Calculated properties

1. RaSe₃ (P4̄2₁m, No. 113): r²SCAN+rVV10 shifted to the HSE06 gap refractive index in the long-wavelength limit 2.61, ε_inf 6.82, n(589 nm) 2.92, long-wavelength birefringence 0.085, birefringence Δn at 589 nm 0.168, lowest photon energy with direct absorption coefficient α_dir ≥ 1 μm⁻¹ 2.13 eV